DFT results

AsBrCd₂ (R3m, #160); SevenNet-l3i5+D3(BJ) (machine-learned potential); V/N: 30.6 Å^3/atom